Calculated properties

Within a fit to the RPA's screening (on r²SCAN's bands), cubic strontium metagermanate is found to have an inverse range of the screening of 1.50 Å⁻¹.
S4SnSrZn [Ama2] was studied in a fit to the RPA's screening (on r²SCAN's bands), where its inverse range of the screening equals 1.24 Å⁻¹.
LaS2Tl [R-3m] was studied in a fit to the RPA's screening (on r²SCAN's bands), where its inverse range of the screening equals 1.23 Å⁻¹.
chalcopyrite CGSe was studied in a fit to the RPA's screening (on r²SCAN's bands), where its inverse range of the screening equals 1.21 Å⁻¹.